A Zn atom (bonded to 4 O; 3.99 Å from the defect) at an O vacancy (charge +2; the missing O was bonded to 1 Ga and 2 Zn; nearest metals Ga at 1.8 Å, Zn at 2.1 Å, Zn at 2.2 Å, Ga at 3.2 Å and Zn at 3.5 Å) in amorphous Ga-Zn mixed oxide with a molar Ga-to-Zn ratio of 1:1 was studied in DFT (r2SCAN) (remark: such values missed their lab check; a learned potential made the glass), where its C_Q (e²qQ/h) of ⁶⁷Zn equals 21.4 MHz and its EFG tensor asymmetry equals 0.68.
AlMe3 adsorbed on hydroxylated α-Al2O3(1-102), with 4.1 terminal OH and 4.1 bridging OH per nm² (coverage 0.82 per nm², reacted: split into AlC2H6 (on Al and O) and CH3 (on Al), 1 Al-C bond opened) was studied in rev-vdW-DF2//r2SCAN+rVV10 (remark: not checked against measurements; counts from the monomer, though the vapour can be largely dimers; other products may be lower), where its reactive chemisorption energy, gas-phase reference (negative = exothermic) equals -1.98 eV.
Within DD-r2SCAN, the H_i–v_La pair in rhombohedral perovskite LAO (in its lowest form at each charge) (remark: rough, as the host's stress is far from linear; not checked against measurements) is found to have a min eig(Pij), elastic dipole tensor, q = -2, EF − E_VBM = 0 (positive for expansion) of -5.5 eV, a second-largest principal value of the elastic dipole tensor Pij at q = -2 with the Fermi level at the valence band edge (positive sign for expansion) of 2.6 eV and a largest principal elastic dipole component, q = -2, Fermi level referenced to and set at the VBM (positive sign for lattice dilation) of 6.4 eV.
Within hybrid DFT (HSE06), the Br_Si defect in FeSi-type ruthenium monosilicide is found to have a nearest-neighbour Br–Ru distance, charge state +1 of 2.35 Å, a Br off-site displacement, q = +1 of 0.12 Å, a nearest-neighbour Br–Ru distance, charge state 0 of 2.35 Å and a Br off-site displacement, q = 0 of 0.17 Å.
Within DFT (r2SCAN), interstitial H in amorphous Ga2O3 (mean over sites) (remark: a learned potential made the glass; not checked against measurements; in r2SCAN it would probably ionise first at some sites) is found to have a ΔE‡ of the lowest-barrier H hop among metals, defect charge -1 of 0.89 eV.
The reaction O-GaMe2* + H2O → O-GaMe(OH)* + CH4 (co-reactant's ligand exchange; following O-H* + GaMe3 → O-GaMe2* + CH4; the grafted Ga is bonded to two O of the surface) on amorphous InGaZnO4 with an areal OH density of 6.9 groups/nm² (1.16 nm² cell) was studied in transition-state theory on ωB97M-V//r2SCAN+rVV10 (remark: r2SCAN+rVV10 missed its lab check on barriers; a lower path may exist; one patch of a glass that a learned potential made; other bonds change too; the barrier may be largely the molecule's release from another site), where its log10[k(400 °C)/s⁻¹], starting from the adsorbed state equals 1.2.
Within transition-state theory on r2SCAN+rVV10, bis(ethylcyclopentadienyl)ruthenium adsorbed on a full inhibitor layer of butanoic acid (bound by nPrCOOH + OH* → C4H7O2* + H2O; 3.4 per nm²), less one molecule per cell, on a-SiO2 slab with 4.1 surface OH per nm² (1.45 nm² cell) (remark: not checked against measurements; one patch of a glass that a learned potential made; the slab has a lower form; with estimated vibrations) is found to have an Arrhenius activation energy for molecular desorption (250 °C) of 0.70 eV, a log10 of the pre-exponential for desorption of the adsorbed molecule without reaction, in s⁻¹, at 250 °C of 18.2, a 150 °C rate constant for desorption as the intact molecule, as log10(k/s⁻¹) of 9.9, a 250 °C rate constant for desorption as the intact molecule, as log10(k/s⁻¹) of 11.5 and a 350 °C rate constant for desorption as the intact molecule, as log10(k/s⁻¹) of 12.6.
Within rev-vdW-DF2, Sb adsorbed on free-standing single-layer 2H-MoSe2 (remark: not checked against measurements) is found to have a binding energy of the free neutral atom to the sheet (positive if bound) of 0.36 eV.
Within DFT (r2SCAN), the O_i defect in cubic cobalt disilicide (Fm-3m) is found to have a relaxation volume in a 192-site supercell of 10.4 Å^3, a minimum interatomic distance between the defect atom and Si of 1.65 Å and a Q_Bader(O), defect atom of -1.69 e.
A Zn atom (bonded to 4 O at 1.90 to 1.98 Å) in amorphous Ga-Zn mixed oxide with a molar Ga-to-Zn ratio of 5:1 (defect-free, quenched sample 1) was studied in LAK on r2SCAN geometries (remark: such values missed their lab check; a learned potential made the glass), where its C_Q (e²qQ/h) of ⁶⁷Zn equals -13.1 MHz.
Within RPBE on r2SCAN geometries, slip on (110) with slip vector [001] in cubic ruthenium aluminide (Pm-3m) (under 2% tensile biaxial strain in the plane) (remark: not checked against measurements) is found to have an unstable stacking fault energy γ_usf with relaxation only normal to the slip plane of 1094 mJ/m².
Within a collision-limit estimate on PBE0-D3(BJ), the gas-phase reaction GaH2(NCO) → GaH2 + NCO (remark: not checked against measurements) is found to have a log10 of the upper limit to the high-pressure-limit rate constant (s⁻¹) at 200 °C of -30.6, a log10 of the upper limit to the high-pressure-limit rate constant (s⁻¹) at 300 °C of -22.2 and a log10 of the upper limit to the high-pressure-limit rate constant (s⁻¹) at 400 °C of -16.3.
the isolated neutral Al–Au diatomic system (lowest electronic state found, relative to the separate atoms) was studied in scalar-relativistic CCSD(T) (remark: not checked against measurements), where its V(r = 2 Å) equals -2.420 eV.
Within rev-vdW-DF2, the reaction RuF* → Ru* + F* on Ru(0001) precovered with 3.9 C per nm² (1.02 nm² cell) (remark: this method missed its lab check on clean surfaces' barriers; the search may have missed a lower arrangement of the layer) is found to have an Ea from the adsorbed reactant of 1.13 eV, a reverse activation energy relative to the separately adsorbed products of 0.14 eV and a coverage-induced shift of the transition-state energy from its clean-surface value, both relative to the gas phase of 0.17 eV.
amorphous Ti60Ni40 (begun with parallel moments) was studied in DFT (r2SCAN) (remark: a learned potential made the glass), where its net magnetic moment equals 0.04 μB/atom.
Within DFT-PBEsol, Ru at the Σ5 (310)[001] symmetric tilt grain boundary in bcc Mo (1.27 solute atoms per nm²) (remark: the same calculation in r2SCAN missed its lab check) is found to have an E_seg at the most stable site (reference: most stable site in bulk Mo, negative = bound) of -0.66 eV.
Within ωB97M-V//ωB97X-D3(BJ), the AlH2⁻ + NH3 dissociation channel of gas-phase AlH2(NH3)⁻ (a loose complex of fragments) (remark: not checked against measurements) is found to have a D(0 K) of 0.24 eV.
Within RPBE//r2SCAN+rVV10, the reaction CH3* + H* → CH4(g) (recombinative desorption) at two top atoms that surface each other across a trough (Si-CH3 and Ge-H) on Si(110) (rest of the surface covered with H) (1.25 nm² cell) (remark: r2SCAN+rVV10 missed its lab check on barriers) is found to have an activation barrier (from the start of the path) of 2.49 eV and a reverse energy barrier from the product state before desorption of 1.22 eV.
The P_Si defect in 4H-silicon carbide (P6_3mc) (4H polytype, charge +1, on the Si site with 4 C at 1.88 to 1.89 Å, atom: Si with 4 C at 1.87 to 1.92 Å, 3.1 Å from the defect) was studied in r2SCAN ΔSCF (remark: such values missed their lab check; the frozen core may make Si's shifts 10 to 20% too large), where its Si 2p binding energy shift with respect to the corresponding site in the pristine bulk equals 0.49 eV, its Si 2p XPS chemical shift vs. the mean of all silicon sites in the defect-free crystal equals 0.47 eV, its initial-state Si 2p binding-energy shift with respect to the corresponding site in the pristine crystal equals 0.49 eV and its final-state contribution to the Si 2p core-level shift relative to the same site in the perfect crystal equals 0.00 eV.
Within HSE06 on r2SCAN+rVV10 geometries, tetragonal (P42/nmc) ZrO2 co-doped with La on 6.25% and Al on 6.25% of the cation sites, with compensating vacancies on 3.12% of the O sites (stress-free, one quasi-random Zr28La2Al2O62 cell) (remark: not checked against measurements; the tetragonal cell is distorted, and is tetragonal only on average) is found to have a theoretical bandgap (counting any defect levels) of 5.38 eV.
tetragonal (P42/nmc) Hf0.5Zr0.5O2 co-doped with Y on 6.25% and Gd on 6.25% of the cation sites, with compensating vacancies on 3.12% of the O sites (stress-free, one quasi-random Hf14Zr14Y2Gd2O62 cell) was studied in r2SCAN+rVV10 (remark: the tetragonal cell is distorted, and is tetragonal only on average; nearer to cubic than to tetragonal), where its average Born effective charge of Y equals 3.98 e, its average Born effective charge of Hf equals 5.24 e, its average Born effective charge of Zr equals 5.35 e, its average Born effective charge of Gd equals 4.06 e and its average Born effective charge of O equals -2.65 e.
Within ωB97M-V//ωB97X-D3(BJ), gaseous SnH(NHMe2) (name: (dimethylamine)hydridotin) (remark: not checked against measurements) is found to have an adiabatic ionization energy of 5.88 eV.
Within ωB97M-V//ωB97X-D3(BJ), the gas-phase dissociation BCl(OMe)⁺ → B(OMe) + Cl⁺ (remark: not checked against measurements) is found to have a D(0 K) of 9.58 eV.
Within HSE06 on r2SCAN geometries, a Zn atom (neighbours O at 1.88, 1.88 and 2.09 Å; H at 1.72 Å; nearest metal In at 2.90 Å; 1.72 Å from the defect) at an O vacancy holding two H (charge +2; as one H on metal and a hydroxyl; the missing O was bonded to 3 In and 1 Zn; nearest metals Zn at 1.9 Å, In at 2.0 Å, In at 2.3 Å, In at 2.9 Å and Zn at 3.7 Å) in amorphous indium gallium zinc oxide with an atomic ratio of In:Ga:Zn = 1:1:2 (remark: such values missed their lab check; a learned potential made the glass) is found to have a C_Q (e²qQ/h) of ⁶⁷Zn of -25.6 MHz and an EFG tensor asymmetry of 0.36.
Within DFT (r2SCAN), an O atom (bonded to 3 In and 1 Ga; 3.67 Å from the defect) at interstitial H (charge -1; as H on metal; nearest metals In at 1.8 Å, In at 1.9 Å, Ga at 2.8 Å, In at 3.4 Å and Ga at 3.5 Å) in amorphous indium gallium zinc oxide with an atomic ratio of In:Ga:Zn = 2:1:1 (remark: not checked against measurements; a learned potential made the glass; usually not the lowest form at this charge; without the cell's charged background, about 0.2 eV higher per unit of positive charge; with the core hole its sign may differ) is found to have an O 1s binding energy shift in the initial-state approximation, relative to the O mean in the pristine film of 0.22 eV and an initial-state oxygen 1s core-electron binding energy minus that of the same atom without the defect of 0.02 eV.
Within ωB97X-D3(BJ), gaseous Cr(acac)2 (name: bis(acetylacetonato)chromium) is found to have a centre-to-ligand Cr–O distance of 1.983 Å, a smallest oxygen–chromium–oxygen angle of 89 ° and a ∠(O–Cr–O)_max of 180 °.
Within r2SCAN+rVV10//rev-vdW-DF2, the conversion of adsorbed AlH3 and adsorbed CuI into adsorbed AlH3I and adsorbed Cu on Al-terminated θ-CuAl2(001) (remark: the same calculation in rev-vdW-DF2 missed its lab check) is found to have a transition-state energy relative to the separately adsorbed reactants of 0.73 eV.
The etch step (*Ge)2(*SiCl)SiCl → the surface without it + SiCl2(g) (SiCl2 leaving, with its neighbour's Cl; Ge in place of two of the site's Si neighbours) on dimer-reconstructed Si(100)-(2×1) surface with each dimer atom capped by one Cl (1.18 nm² cell) was studied in RPBE//r2SCAN+rVV10 (remark: r2SCAN+rVV10 missed its lab check on desorption; for the first to leave a perfect terrace), where its overall reaction energy to the desorbed products equals 3.54 eV and its energy change on desorption of the gaseous product equals -0.41 eV.
the B_Ni defect 0.2 Å beneath the Al/Ni-terminated (110) surface of NiAl was studied in rev-vdW-DF2 (remark: this method missed its lab check on pure metals), where its substitution energy ΔE_sub (B source: BH3 gas minus 3/2 H2, Ni sink: bulk ferromagnetic Ni) equals 1.11 eV and its energy change on moving the impurity to this site from an equivalent site 4.2 Å below the surface equals -0.59 eV.
The v_N–Ti_Si pair in beta-silicon nitride (charge -3, spin 1, on the N site with 3 Si at a mean 1.74 Å, about Cs symmetry, nucleus: Si with 4 N at 1.65 to 1.76 Å, 3.31 Å from the atom with the most spin, mean of 2 alike) was studied in DD-PBE0 on HSE06 geometries (remark: the ground state is unsure; the isotropic part lacks core polarization), where its isotropic HFCC of ²⁹Si equals -22.8 MHz and its axial spin-dipolar term b of the ²⁹Si A-tensor (A∥ = a_iso + 2b) equals -1.03 MHz.
Within r2SCAN+rVV10, an SnS-type monolayer of SnS (at +4% strain along the armchair axis with the other axis held, uniform polarization reversal at fixed lattice) (remark: not checked against measurements) is found to have a switching energy barrier of 171.06 meV per 4-atom cell.
Within r2SCAN+rVV10, Mg/Ti co-substituted wurtzite GaN with cation-site fractions of 4.17% Mg and 4.17% Ti (stress-free, one quasi-random Ga44Mg2Ti2N48 cell, uniform polarization reversal through the layered hexagonal structure) (remark: not checked against measurements) is found to have a barrier height for polarization switching of 424.1 meV per formula unit, a ΔE(reversed − initial), same dopant site occupancy of 0.8 meV per formula unit and a Ps along c (ΔP/2) of 132.7 μC cm⁻².